Relaxed structures from a DFT study of these cases:
- a Si vacancy with added 2 H near the interface of Si3N4 on Si(001)
- a Si vacancy near the interface of Si3N4 on Si(001)

They can include metastable forms and reference structures, such as a clean host or a free molecule. Learned potentials proposed many of the starting structures, and made any amorphous part.

A periodic cell (H20N72Si162, charge +1, net moment 1 μB), relaxed in r2SCAN:
254
Lattice="11.5491 0 0 0 11.5491 0 0.5542 0.4135 28.1478" pbc="T T T"
N 6.856 3.553 0.015
N 11.392 5.067 0.101
Si 6.565 8.976 0.065
N 6.548 10.663 0.124
H 0.099 6.026 0.304
N 4.036 3.964 0.46
N 4.15 0.251 0.573
Si 9.709 0.473 0.817
Si 9.917 4.577 0.986
Si 9.724 8.482 0.975
Si 2.48 3.487 1.151
Si 5.64 3.812 1.208
Si 2.543 11.537 1.238
Si 2.819 7.725 1.32
Si 5.637 11.432 1.417
Si 5.214 7.834 1.546
Si 9.971 2.377 2.224
Si 2.129 5.668 2.348
Si 9.768 6.398 2.387
Si 5.891 5.808 2.511
Si 9.636 10.205 2.495
Si 5.996 1.925 2.572
Si 2.166 9.635 2.565
Si 2.272 1.814 2.701
Si 5.717 9.679 2.927
Si 8.04 2.142 3.723
Si 0.188 6.036 3.704
Si 0.208 2.127 3.787
Si 7.877 6.03 3.778
Si 0.107 9.855 3.768
Si 3.973 5.751 3.888
Si 7.827 9.82 3.954
Si 4.152 1.909 4.051
Si 3.84 9.707 4.216
Si 7.94 4.05 5.116
Si 0.198 4.08 5.106
Si 0.181 0.192 5.187
Si 7.904 0.24 5.22
Si 0.174 7.894 5.15
Si 7.858 7.857 5.248
Si 4.059 3.899 5.297
Si 3.956 7.672 5.318
Si 4.016 0.092 5.484
Si 9.846 4.005 6.505
Si 9.825 0.126 6.586
Si 2.078 3.985 6.559
Si 6.032 3.985 6.556
Si 2.032 7.797 6.618
Si 5.937 7.792 6.604
Si 9.815 7.804 6.56
Si 6.024 0.14 6.675
Si 2.027 0.155 6.682
Si 9.841 2.09 7.898
Si 9.829 5.875 7.934
Si 9.822 9.716 7.946
Si 2.061 2.1 7.978
Si 5.996 2.094 7.97
Si 2.073 5.874 7.961
Si 5.981 5.875 7.958
Si 2.084 9.718 7.971
Si 5.986 9.71 7.97
Si 4.03 2.083 9.285
Si 7.942 2.072 9.289
Si 11.711 2.076 9.338
Si 7.903 5.845 9.306
Si 11.729 5.85 9.335
Si 4.028 5.878 9.29
Si 0.184 9.678 9.345
Si 4.036 9.71 9.301
Si 7.901 9.674 9.332
Si 4.043 11.665 10.591
Si 7.922 11.671 10.592
Si 11.744 11.651 10.621
Si 7.889 3.948 10.716
Si 4.02 3.98 10.683
Si 11.738 3.971 10.739
Si 7.916 7.728 10.698
Si 11.752 7.739 10.729
Si 4.046 7.772 10.686
Si 5.982 11.681 11.912
Si 5.979 7.687 12.047
Si 9.828 11.616 11.96
Si 2.132 11.663 11.955
Si 5.924 3.894 12.061
Si 2.135 3.961 12.098
Si 9.815 3.994 12.078
Si 2.144 7.731 12.099
Si 9.826 7.72 12.088
Si 6.116 9.733 13.181
Si 9.793 1.995 13.273
Si 9.862 9.701 13.336
Si 2.147 9.751 13.308
Si 5.802 1.943 13.414
Si 2.135 1.985 13.38
Si 5.953 5.753 13.497
Si 2.181 5.821 13.569
Si 9.837 5.852 13.562
Si 4.204 9.736 14.435
Si 7.835 1.942 14.536
Si 11.715 1.981 14.615
Si 7.941 9.673 14.667
Si 11.78 9.741 14.697
Si 7.859 5.764 14.898
Si 11.798 5.879 14.945
Si 3.892 1.837 14.962
Si 4.109 5.649 15.013
Si 4.386 7.881 15.775
Si 7.859 11.65 15.93
Si 11.571 11.68 15.996
Si 7.854 3.675 16.073
Si 11.705 3.784 16.088
Si 7.897 7.791 16.123
Si 0.413 7.936 16.189
Si 4.043 11.269 16.192
Si 3.969 3.63 16.581
Si 2.655 8.562 17.049
H 9.721 9.763 17.135
N 2.894 10.32 17.203
Si 9.679 0.689 17.282
Si 9.789 3.163 17.291
Si 9.861 8.27 17.28
Si 6.04 8.408 17.431
Si 6.059 11.576 17.415
Si 6.154 3.143 17.638
Si 1.757 3.407 17.768
H 1.638 1.054 17.972
H 2.686 10.717 18.114
N 6.151 10.001 18.189
N 6.274 1.474 18.467
N 2.949 7.608 18.494
N 1.466 1.831 18.607
H 6.403 6.474 18.686
N 5.8 7.293 18.743
H 11.743 7.489 18.79
N 9.779 4.045 18.868
N 6.619 4.308 18.919
H 6.862 9.949 18.928
N 1.292 4.654 18.951
N 4.002 5.173 19.426
Si 4.279 6.89 19.395
Si 1.509 7.57 19.417
Si 9.837 11.235 19.416
N 11.093 9.967 19.511
Si 9.741 8.729 19.594
Si 8.199 4.089 19.662
Si 11.292 4.351 19.763
Si 0.651 1.487 20.119
N 8.699 10.106 20.108
Si 6.401 1.699 20.215
Si 5.335 4.321 20.162
Si 2.44 5.05 20.241
N 10.564 0.915 20.309
N 1.892 8.969 20.432
Si 0.899 10.236 20.399
H 9.943 1.668 20.6
N 7.805 2.649 20.621
N 5.078 2.727 20.677
N 0.429 3.038 20.683
N 1.769 6.551 20.727
H 3.962 10.38 20.918
N 9.24 7.809 20.98
N 1.462 11.685 21.015
N 8.365 5.09 21.07
H 6.08 8.688 21.102
N 4.219 7.252 21.178
N 10.938 5.19 21.273
N 5.993 0.612 21.529
Si 2.662 7.85 21.508
N 5.758 5.114 21.646
H 6.512 5.788 21.582
Si 8.313 9.259 21.617
Si 9.55 6.208 21.674
N 3.028 4.503 21.794
N 6.592 9.274 21.76
N 3.97 10.501 21.931
Si 8.264 3.64 21.996
Si 11.217 3.612 22.072
Si 4.898 1.862 22.169
Si 4.289 5.766 22.207
Si 5.695 10.637 22.326
N 3.177 1.684 22.377
N 9.766 2.858 22.385
Si 2.679 11.596 22.354
Si 2.487 3.216 22.826
H 11.561 9.028 22.784
H 10.991 11.753 22.828
N 11.295 8.082 23.047
N 2.391 8.194 23.081
N 0.807 3.127 23.216
N 8.954 9.592 23.23
N 9.286 6.472 23.412
N 7.967 3.868 23.71
N 5.442 2.088 23.824
Si 9.8 8.131 23.845
N 10.887 11.566 23.824
N 8.221 1.004 23.863
Si 9.091 2.482 23.911
N 4.218 6.017 23.909
Si 1.103 7.504 23.909
N 2.108 10.918 23.87
N 6.056 10.878 24.025
N 1.355 5.864 24.077
H 4.444 7.973 24.227
Si 9.215 11.133 24.191
Si 2.679 9.31 24.342
N 3.081 3.606 24.362
Si 6.588 0.939 24.464
H 0.6 5.366 24.548
Si 8.381 5.38 24.486
N 4.311 8.871 24.683
Si 11.983 2.815 24.842
Si 2.822 5.277 24.75
Si 0.779 11.605 24.812
N 7.037 6.358 24.886
Si 5.489 5.698 25.022
N 10.276 2.578 25.063
Si 4.454 2.853 25.07
N 1.404 8.494 25.313
Si 5.565 9.811 25.304
N 1.279 1.551 25.542
N 10.089 8.443 25.559
N 5.23 4.195 25.786
N 11.944 4.157 25.899
N 8.795 10.878 25.858
N 9.109 4.938 26.01
N 6.574 1.061 26.204
N 11.862 10.759 26.162
N 3.916 1.78 26.31
Si 10.305 3.782 26.252
N 6.981 8.88 26.287
Si 11.66 9.077 26.27
Si 8.812 9.267 26.366
N 2.808 5.395 26.489
Si 6.766 7.12 26.454
N 4.732 10.627 26.516
N 5.187 6.569 26.572
Si 7.995 0.425 27.046
Si 5.027 0.68 27.003
Si 2.299 1.763 26.951
H 4.059 10.072 27.029
Si 4.437 5.111 27.077
Si 1.413 4.627 27.168
H 10.257 3.281 27.622
Si 8.576 5.116 27.687
N 7.786 6.616 27.695
Si 11.993 11.106 27.845
N 9.04 1.351 27.911
N 2.051 3.226 27.937
H 2.996 8.312 28.034
N 11.611 9.267 28.031
N 2.032 11.918 27.991
H 7.76 3.002 28.112
H 8.38 7.341 28.087
N 8.847 9.033 28.071

A periodic cell (H20N72Si162, charge +2), relaxed in r2SCAN:
254
Lattice="11.5491 0 0 0 11.5491 0 0.5542 0.4135 28.1478" pbc="T T T"
N 6.867 3.533 0.03
Si 6.564 8.954 0.038
N 11.412 5.024 0.111
N 6.567 10.643 0.131
H 0.097 5.998 0.261
N 4.041 3.93 0.469
N 4.161 0.221 0.581
Si 9.725 0.453 0.793
Si 9.925 4.558 0.977
Si 9.723 8.47 0.959
Si 2.484 3.452 1.143
Si 5.644 3.797 1.211
Si 2.553 11.518 1.237
Si 2.816 7.721 1.323
Si 5.651 11.414 1.414
Si 5.213 7.833 1.54
Si 9.969 2.365 2.224
Si 2.128 5.66 2.343
Si 9.77 6.393 2.38
Si 5.887 5.806 2.504
Si 9.636 10.194 2.49
Si 5.998 1.916 2.578
Si 2.163 9.628 2.579
Si 2.272 1.804 2.712
Si 5.717 9.668 2.932
Si 8.039 2.157 3.726
Si 0.187 6.048 3.695
Si 0.206 2.142 3.787
Si 7.874 6.047 3.767
Si 0.098 9.878 3.766
Si 3.97 5.765 3.885
Si 7.823 9.847 3.953
Si 4.152 1.926 4.054
Si 3.838 9.733 4.221
Si 0.186 4.106 5.111
Si 7.932 4.076 5.115
Si 0.168 7.918 5.143
Si 0.168 0.218 5.193
Si 7.897 0.267 5.227
Si 7.855 7.879 5.241
Si 4.052 3.922 5.302
Si 3.958 7.688 5.318
Si 4.008 0.116 5.495
Si 9.832 4.049 6.51
Si 9.813 0.174 6.596
Si 2.068 4.025 6.56
Si 6.027 4.024 6.559
Si 2.023 7.846 6.608
Si 5.936 7.835 6.601
Si 9.808 7.855 6.551
Si 2.013 0.199 6.684
Si 6.016 0.181 6.681
Si 9.819 2.142 7.912
Si 9.822 5.937 7.932
Si 9.813 9.766 7.947
Si 2.043 2.147 7.98
Si 5.981 2.138 7.977
Si 2.064 5.927 7.953
Si 5.974 5.92 7.962
Si 2.073 9.765 7.968
Si 5.975 9.752 7.972
Si 4.012 2.147 9.287
Si 7.915 2.14 9.308
Si 11.691 2.144 9.342
Si 7.902 5.933 9.305
Si 11.717 5.926 9.332
Si 4.013 5.951 9.282
Si 7.89 9.735 9.331
Si 11.72 9.74 9.345
Si 4.022 9.766 9.298
Si 4.022 0.176 10.582
Si 7.901 0.176 10.602
Si 11.726 0.171 10.617
Si 7.889 4.039 10.714
Si 4.001 4.058 10.671
Si 11.728 4.05 10.734
Si 4.021 7.841 10.69
Si 7.892 7.815 10.718
Si 11.742 7.815 10.736
Si 2.112 0.195 11.945
Si 5.948 0.208 11.916
Si 5.918 4.073 12.026
Si 9.813 11.668 11.966
Si 2.119 4.074 12.091
Si 9.813 4.072 12.085
Si 2.126 7.82 12.117
Si 5.937 7.788 12.066
Si 9.809 7.779 12.09
Si 6.038 9.825 13.224
Si 2.165 2.087 13.338
Si 5.883 2.109 13.301
Si 9.811 2.05 13.271
Si 2.097 9.854 13.318
Si 9.82 9.76 13.35
Si 5.89 5.891 13.54
Si 2.147 5.923 13.594
Si 9.792 5.921 13.57
Si 7.851 2.029 14.526
Si 4.102 9.938 14.517
Si 11.766 2.065 14.61
Si 7.881 9.704 14.671
Si 11.75 9.748 14.733
Si 4.015 2.205 14.811
Si 7.809 5.836 14.906
Si 11.745 5.937 14.943
Si 4.043 5.894 15.093
Si 7.877 11.704 15.879
Si 11.356 11.734 15.887
Si 4.279 11.762 15.938
Si 4.141 8.165 15.958
Si 7.85 3.745 16.08
Si 11.692 3.849 16.088
Si 7.78 7.842 16.15
Si 11.817 7.942 16.248
Si 3.985 3.826 16.595
H 9.606 9.788 17.106
Si 9.783 3.201 17.292
Si 9.735 8.305 17.32
Si 2.348 8.563 17.344
Si 9.647 0.742 17.356
Si 6.076 11.675 17.437
Si 5.915 8.495 17.465
Si 6.162 3.216 17.654
Si 1.772 3.449 17.732
H 1.918 1.087 17.976
H 2.968 10.698 18.098
N 2.119 10.135 18.155
N 6.105 10.103 18.187
N 6.303 1.533 18.46
N 1.525 1.86 18.505
N 2.754 7.355 18.529
N 5.643 7.344 18.727
N 9.79 4.029 18.876
N 6.635 4.327 18.949
H 6.394 6.671 18.856
H 11.569 7.213 18.937
N 1.29 4.625 18.952
H 6.783 10.049 18.957
N 3.995 5.07 19.444
Si 4.168 6.8 19.404
N 11.16 9.903 19.394
Si 9.959 11.16 19.447
Si 1.356 7.327 19.558
Si 9.845 8.721 19.622
Si 8.213 4.08 19.683
Si 1.285 10.161 19.72
Si 11.311 4.29 19.779
Si 0.783 1.422 20.055
N 8.783 10.09 20.14
Si 6.429 1.681 20.237
Si 5.351 4.284 20.199
N 10.683 0.886 20.256
Si 2.445 4.907 20.295
H 10.05 1.635 20.523
N 1.663 8.756 20.525
N 7.829 2.627 20.62
N 5.102 2.684 20.693
N 0.502 2.973 20.674
N 1.651 11.565 20.712
N 1.741 6.355 20.857
H 4.024 10.23 20.871
N 9.301 7.77 20.981
N 8.382 5.062 21.093
H 6.113 8.609 21.103
N 4.165 7.169 21.173
N 10.939 5.096 21.288
N 6.004 0.556 21.514
Si 2.596 7.752 21.529
H 6.522 5.764 21.609
Si 8.358 9.218 21.61
N 5.771 5.087 21.669
Si 9.586 6.166 21.693
N 6.632 9.223 21.729
N 3.086 4.376 21.825
N 3.997 10.392 21.878
Si 8.298 3.6 22.005
Si 11.247 3.517 22.067
Si 4.885 1.789 22.162
Si 4.283 5.705 22.221
Si 2.659 11.475 22.203
Si 5.709 10.568 22.3
N 3.168 1.576 22.362
N 9.785 2.787 22.383
H 11.601 8.786 22.507
Si 2.505 3.107 22.848
H 11.023 11.58 22.801
N 11.312 7.976 23.046
N 2.421 8.088 23.114
N 0.82 3.046 23.228
N 8.974 9.546 23.233
N 9.284 6.431 23.422
N 7.993 3.817 23.714
N 5.442 2.033 23.816
Si 9.827 8.09 23.836
N 2.091 10.843 23.779
N 10.894 11.535 23.811
N 8.225 0.948 23.856
Si 9.105 2.419 23.909
N 4.218 5.952 23.923
Si 1.113 7.432 23.927
N 6.059 10.823 24.007
N 1.358 5.789 24.096
Si 9.233 11.088 24.179
H 4.434 7.923 24.254
Si 2.673 9.257 24.313
Si 6.592 0.883 24.445
N 3.085 3.529 24.383
H 0.595 5.285 24.537
Si 8.389 5.337 24.484
N 4.305 8.831 24.694
Si 2.825 5.204 24.752
Si 0.805 11.544 24.766
Si 11.983 2.744 24.851
N 7.04 6.309 24.891
Si 5.495 5.644 25.024
N 10.275 2.515 25.08
Si 4.472 2.798 25.073
N 1.413 8.437 25.322
Si 5.563 9.771 25.292
N 1.299 1.486 25.534
N 10.104 8.399 25.557
N 5.244 4.141 25.796
N 11.945 4.084 25.914
N 8.818 10.841 25.857
N 9.117 4.899 26.014
N 11.901 10.714 26.142
N 6.584 1.01 26.191
N 3.932 1.732 26.32
Si 10.302 3.732 26.253
N 6.988 8.844 26.288
Si 11.672 9.036 26.257
Si 8.827 9.228 26.354
N 2.815 5.337 26.494
Si 6.768 7.079 26.451
N 4.758 10.579 26.532
N 5.192 6.522 26.579
Si 2.312 1.716 26.939
Si 5.043 0.635 27.002
H 4.032 10.043 26.99
Si 8.01 11.94 27.029
Si 4.444 5.062 27.074
Si 1.42 4.574 27.166
H 10.236 3.269 27.64
Si 8.584 5.092 27.681
N 7.788 6.588 27.701
Si 12.009 11.071 27.819
N 9.043 1.327 27.908
N 2.06 3.177 27.943
H 2.982 8.318 28.042
N 11.613 9.246 28.027
N 2.042 11.883 27.999
H 7.757 2.978 28.113
H 8.387 7.317 28.078
N 8.848 9.005 28.066

A periodic cell (H20N72Si162, charge -2), relaxed in r2SCAN:
254
Lattice="11.5491 0 0 0 11.5491 0 0.5542 0.4135 28.1478" pbc="T T T"
N 6.863 3.536 0.028
Si 6.56 8.951 0.031
N 11.4 5.028 0.099
N 6.556 10.639 0.119
H 0.114 5.989 0.285
N 4.037 3.929 0.468
N 4.155 0.225 0.571
Si 9.712 0.46 0.794
Si 9.916 4.565 0.98
Si 9.715 8.475 0.964
Si 2.478 3.455 1.145
Si 5.641 3.798 1.213
Si 2.546 11.518 1.232
Si 2.816 7.723 1.323
Si 5.645 11.414 1.408
Si 5.212 7.835 1.539
Si 9.963 2.37 2.216
Si 2.126 5.662 2.343
Si 9.768 6.396 2.376
Si 5.883 5.809 2.507
Si 9.63 10.207 2.482
Si 5.991 1.915 2.575
Si 2.162 9.636 2.569
Si 2.263 1.801 2.703
Si 5.715 9.677 2.925
Si 8.033 2.159 3.725
Si 0.184 6.055 3.701
Si 0.198 2.144 3.787
Si 7.872 6.049 3.772
Si 0.1 9.88 3.765
Si 3.965 5.77 3.889
Si 7.823 9.846 3.951
Si 4.142 1.927 4.053
Si 3.837 9.734 4.214
Si 0.183 4.104 5.109
Si 7.928 4.075 5.118
Si 0.168 7.924 5.143
Si 0.165 0.219 5.195
Si 7.891 0.266 5.227
Si 7.85 7.885 5.243
Si 4.044 3.923 5.301
Si 3.945 7.702 5.316
Si 4.002 0.118 5.492
Si 9.83 4.05 6.515
Si 9.809 0.173 6.601
Si 2.061 4.025 6.567
Si 6.017 4.026 6.561
Si 2.021 7.843 6.618
Si 5.923 7.839 6.597
Si 9.809 7.856 6.553
Si 2.012 0.196 6.692
Si 6.008 0.181 6.685
Si 9.817 2.143 7.919
Si 9.817 5.942 7.929
Si 2.039 2.146 7.992
Si 5.977 2.14 7.983
Si 2.052 5.926 7.964
Si 5.96 5.931 7.953
Si 2.067 9.763 7.983
Si 5.97 9.753 7.977
Si 9.808 9.764 7.955
Si 4.01 2.145 9.302
Si 7.912 2.14 9.316
Si 4.006 5.948 9.293
Si 7.886 5.944 9.288
Si 11.709 5.924 9.342
Si 7.885 9.736 9.34
Si 4.02 9.769 9.315
Si 11.688 2.139 9.36
Si 11.715 9.741 9.362
Si 4.017 0.178 10.609
Si 7.903 0.177 10.613
Si 11.719 0.167 10.645
Si 3.994 4.059 10.691
Si 7.881 4.069 10.691
Si 11.713 4.053 10.747
Si 4.012 7.838 10.708
Si 7.886 7.804 10.72
Si 11.723 7.809 10.752
Si 5.959 0.209 11.929
Si 2.109 0.193 11.982
Si 5.928 4.074 12.032
Si 9.803 11.666 11.992
Si 2.105 4.057 12.111
Si 9.781 4.068 12.075
Si 2.112 7.828 12.131
Si 5.941 7.801 12.078
Si 9.793 7.789 12.114
Si 5.902 2.124 13.312
Si 9.829 2.072 13.267
Si 6.022 9.829 13.254
Si 2.123 2.087 13.385
Si 2.069 9.843 13.357
Si 9.84 9.753 13.388
Si 2.129 5.919 13.601
Si 5.891 5.896 13.554
Si 9.797 5.909 13.575
Si 7.874 2.001 14.53
Si 4.095 9.94 14.526
Si 11.709 1.955 14.643
Si 7.888 9.729 14.689
Si 4.042 2.171 14.776
Si 11.722 9.843 14.783
Si 7.818 5.833 14.924
Si 11.74 5.929 14.975
Si 4.033 5.908 15.101
Si 7.886 11.712 15.946
Si 4.119 8.179 15.984
Si 4.133 11.752 16.017
Si 7.877 3.723 16.081
Si 11.707 3.798 16.072
Si 7.789 7.852 16.159
Si 0.324 7.969 16.234
Si 11.802 11.751 16.155
Si 3.987 3.8 16.556
H 2.807 11.711 16.687
H 9.628 9.78 17.113
Si 9.748 0.666 17.251
Si 9.809 3.137 17.284
Si 9.773 8.293 17.3
Si 2.383 8.669 17.439
Si 6.059 11.671 17.376
Si 5.913 8.501 17.463
Si 6.162 3.205 17.635
Si 1.784 3.408 17.736
H 1.994 1.072 18.087
N 6.115 10.104 18.173
N 2.175 10.101 18.266
N 6.268 1.536 18.454
N 1.642 1.874 18.611
N 2.765 7.358 18.563
N 5.653 7.351 18.749
H 6.379 6.643 18.815
N 9.797 4.003 18.879
N 6.637 4.322 18.945
N 1.296 4.612 18.949
H 6.879 10.067 18.86
H 11.574 7.217 18.957
Si 4.17 6.811 19.41
Si 9.964 11.178 19.39
N 4.006 5.077 19.462
N 11.151 9.909 19.463
Si 1.361 7.356 19.57
Si 9.857 8.738 19.605
Si 8.219 4.066 19.663
Si 1.317 10.139 19.696
Si 11.318 4.284 19.767
Si 0.795 1.413 20.077
N 8.763 10.099 20.116
N 10.683 0.899 20.241
Si 6.412 1.679 20.207
Si 5.36 4.286 20.191
Si 2.443 4.907 20.279
H 10.052 1.683 20.364
N 7.814 2.623 20.623
N 1.609 8.748 20.612
N 5.098 2.692 20.702
N 0.493 2.977 20.69
N 1.613 11.551 20.773
N 1.74 6.345 20.86
H 3.988 10.21 20.876
N 9.304 7.782 20.989
H 6.141 8.674 21.022
N 8.373 5.061 21.079
N 4.164 7.165 21.198
N 10.928 5.103 21.285
N 5.994 0.562 21.512
Si 2.584 7.737 21.541
H 6.502 5.782 21.602
Si 8.359 9.237 21.575
N 5.776 5.08 21.679
Si 9.572 6.169 21.67
N 6.63 9.223 21.729
N 3.078 4.375 21.83
N 3.988 10.389 21.884
Si 8.28 3.604 21.991
Si 11.234 3.528 22.059
Si 4.875 1.79 22.151
Si 4.278 5.698 22.21
Si 2.64 11.47 22.192
Si 5.699 10.57 22.277
N 3.164 1.572 22.381
N 9.772 2.808 22.393
H 11.608 8.662 22.364
Si 2.493 3.105 22.838
H 11.027 11.57 22.792
N 11.321 7.992 23.07
N 2.435 8.063 23.142
N 0.806 3.057 23.233
N 8.963 9.556 23.226
N 9.268 6.438 23.412
N 7.973 3.822 23.714
N 5.436 2.035 23.816
Si 9.819 8.103 23.81
N 2.095 10.837 23.799
N 10.891 11.541 23.804
N 8.218 0.953 23.858
Si 9.092 2.43 23.902
N 4.215 5.94 23.924
Si 1.112 7.436 23.94
N 6.052 10.823 23.998
N 1.349 5.792 24.114
H 4.438 7.929 24.243
Si 9.229 11.09 24.165
Si 2.671 9.252 24.316
Si 6.583 0.883 24.433
N 3.072 3.524 24.385
H 0.582 5.278 24.532
Si 8.383 5.343 24.469
Si 2.82 5.2 24.746
N 4.304 8.821 24.709
Si 11.97 2.741 24.846
Si 0.8 11.537 24.76
N 7.031 6.306 24.893
Si 5.488 5.636 25.02
N 10.26 2.514 25.08
Si 4.462 2.795 25.063
N 1.413 8.434 25.342
Si 5.559 9.775 25.281
N 1.285 1.484 25.535
N 10.098 8.398 25.547
N 5.237 4.133 25.797
N 8.811 10.841 25.849
N 11.935 4.076 25.919
N 9.111 4.903 26.008
N 11.883 10.718 26.139
N 6.576 1.008 26.184
Si 10.291 3.73 26.25
N 3.923 1.729 26.314
N 6.984 8.842 26.284
Si 11.663 9.038 26.254
Si 8.823 9.227 26.344
Si 6.761 7.077 26.445
N 2.81 5.332 26.494
N 4.757 10.579 26.526
N 5.188 6.515 26.581
Si 2.303 1.715 26.933
Si 5.037 0.635 26.996
H 4.031 10.042 26.98
Si 8.002 11.938 27.022
Si 4.438 5.057 27.073
Si 1.413 4.572 27.164
H 10.222 3.267 27.634
Si 8.582 5.093 27.676
N 7.783 6.589 27.695
Si 11.995 11.078 27.815
N 9.03 1.327 27.901
N 2.054 3.176 27.941
H 2.986 8.317 28.041
N 11.602 9.252 28.025
N 2.037 11.88 27.99
H 7.757 2.981 28.117
H 8.383 7.319 28.069
N 8.844 9.004 28.058
